Pd_4 cluster on the bare TiN(111) surface with Ti as the outermost layer (energetically best arrangement flat on the substrate) was studied in PBEsol (remark: includes a change of the slab's own moment; the slab's magnetism may be an artefact), where its shortest Pd-Pd distance within the cluster equals 2.82 Å, its shortest distance to a surface Ti atom equals 2.50 Å, its net Bader charge on the cluster equals -3.24 e, its net Hirshfeld spin moment on the cluster equals 0.0 μB and its adhesion energy against the free cluster frozen in this shape (positive if bound) equals 16.24 eV.

An added F atom (bonded to 1 Si at 1.63 Å and 1 Ti at 2.23 Å with an angle of 158°; 2.1 Å into the amorphous SiO2 from the electrode's outer plane) at F on O's site (2.1 Å into the amorphous SiO2 from the electrode's outer plane) in a stack of amorphous HfO2/amorphous SiO2 stack sandwiched between TiN(001) electrodes with 1.7 additional oxygen atoms/nm² was studied in r²SCAN ΔSCF (remark: atoms' shifts narrowly missed their lab check; one small model of the interface; the oxide's binding energies are probably too high), where its core-level F 1s binding energy (from the Fermi level, calibrated to one measured line) equals 687.58 eV.

Within ωB97X-D3(BJ), gaseous RhH(CO)2⁻ (doublet, anion of: dicarbonylhydridorhodium) is found to have a lowest Hirshfeld spin population on one carbonyl ligand of 0.05 and a highest Hirshfeld spin population on one carbonyl ligand of 0.23.

NH3 adsorbed on fluorinated rutile TiO2(110), with 5.2 terminal F and 5.2 bridging F per nm² (coverage 0.87 per nm², intact) was studied in RPBE-D3//r²SCAN+rVV10 (remark: not checked against measurements; depends on the slab's thickness; the surface is metastable, as it has a lower form), where its adsorption energy (negative if bound) equals -0.65 eV.

the first intermediate in the aqueous cleavage of the Si-N bond of Si(NHSiH3)(OH)2-NHSiH3 (a cluster model of silicon nitride) by water (helped by H3PO4) (3 further explicit waters, etchant at 1 mol/L, associative path; at this point: adduct) was studied in B3LYP-D4/C-PCM, where its Si-N distance (bond to the leaving group) equals 1.983 Å.

Within r²SCAN-D4//ωB97X-D3(BJ), the gas-phase ion-pair formation e⁻ + c-C4H2F4 → C4HF4⁺ (SMILES FC1(F)[C]=CC1(F)F) (rearranged) + H⁻ + e⁻ (parent molecule: 3,3,4,4-tetrafluorocyclobutene) (remark: not checked against measurements) is found to have a thermochemical threshold energy at 0 K of 11.59 eV.

the vapor-phase ligand metathesis of ScBr3 with AlH(CH3)2 giving ScHBr2 and Al(CH3)2Br was studied in PW6B95-D3(BJ)//ωB97X-D3(BJ) (remark: not checked against measurements), where its reaction enthalpy at 298 K equals 52.5 kJ/mol.

the reaction acac* → CH3C(O)CC(CH3)O* + H* on Al-terminated RuAl(100) (acac: acetylacetonate) was studied in rev-vdW-DF2 (remark: this method missed its lab check), where its activation barrier from the adsorbed reactant equals 0.95 eV.

Within optB88-vdW on rev-vdW-DF2 geometries, an ordered monolayer of the thiol C8H18S (R-SH → RS* + H*, R = octyl, H* on a surface anion) on pristine (10-10) face of GaN (molecules packed at 2.43 per nm², 2 to a cell) (remark: not checked against measurements) is found to have a reaction energy per molecule (from the uncoated surface and the gas, negative if favourable) of -3.55 eV.

the reaction W(CH3)6(g) + 4 SiH3Cl(g) → WSi2(s) + 2 SiCl2(g) + 6 H2(g) + 6 CH3(g) was studied in optB88-vdW//rev-vdW-DF2 (remark: this method missed its lab check, putting depositions too far uphill), where its electronic reaction energy equals 9.18 eV, its reaction free energy with each gas at 1 bar (200 °C) equals 2.47 eV, its reaction free energy with each gas at 1 bar (300 °C) equals 1.25 eV and its reaction free energy with each gas at 1 bar (400 °C) equals 0.04 eV.

Within harmonic transition-state theory on rev-vdW-DF2, the loss of one H atom from adsorbed CH3CH2CH2 to the Ir(211) surface, leaving CH3CH2CH* and H* (remark: this method missed its lab check on barriers) is found to have a log10 of the forward rate constant in s⁻¹ (200 °C) of 12.8, a log10 of the forward rate constant in s⁻¹ (300 °C) of 12.9, a log10 of the forward rate constant in s⁻¹ (400 °C) of 13.0 and a log10 of the backward rate constant in s⁻¹ (300 °C, per site at unit coverages) of 7.6.

the gas-phase dissociative ionization e⁻ + SiCl3(OPh) → SiCl3⁺ + OPh + 2 e⁻ was studied in B2GP-PLYP-D3(BJ)//ωB97X-D3(BJ) (remark: not checked against measurements; spin-contaminated), where its thermochemical threshold energy at 0 K equals 12.21 eV.

Within transition-state theory on rev-vdW-DF2//r²SCAN+rVV10, the reaction O-H* + Ru(EtCp)2 → O-Ru(EtCp)* + EtCpH (Ru(EtCp)2 = bis(ethylcyclopentadienyl)ruthenium) at a full inhibitor layer of dichlorodimethylsilane (bound by SiMe2Cl2 + H* → SiC2H6Cl* + HCl; 2.8 per nm²), less one molecule per cell, on amorphous SiO2 with 4.1 OH per nm² (1.45 nm² cell, gas at 10 Pa) (remark: not checked against measurements; one patch of a glass that a learned potential made; the slab has a lower form; with estimated vibrations) is found to have a log10 of the net rate per site in s⁻¹, ignoring competing reactions (150 °C) of -24.6, a log10 of the net rate per site in s⁻¹, ignoring competing reactions (250 °C) of -20.6 and a log10 of the net rate per site in s⁻¹, ignoring competing reactions (350 °C) of -17.8.

C2H5OH adsorbed on bare Ta(110) (undissociated, 0.81 molecules/nm²) was studied in r²SCAN+rVV10 (remark: this method missed its lab check; at best metastable, as a reacted form is lower in r2SCAN+rVV10), where its adsorption energy (negative if bound) equals -1.24 eV.

Within r²SCAN ΔSCF on r²SCAN+rVV10 geometries, a surface Ga atom (bonded to 4 As; 1.6 Å below the surface's top heavy atom; one of 8 alike) of GaAs(100)-(2×2), ending in As dimers with one H each (remark: its lab check passed, but had no case like this) is found to have a core-level Ga 2p3/2 binding-energy shift (relative to the substrate's own line) of 0.07 eV, an initial-state part of the Ga 2p3/2 shift (relative to the substrate's own line) of -0.06 eV and a final-state (screening) part of the Ga 2p3/2 shift (relative to the substrate's own line) of 0.13 eV.

the gas-phase dissociative ionization e⁻ + SH(OEt) → S(OEt) + H⁺ + 2 e⁻ was studied in r²SCAN-D4//ωB97X-D3(BJ) (remark: not checked against measurements), where its thermochemical threshold energy at 0 K equals 16.74 eV.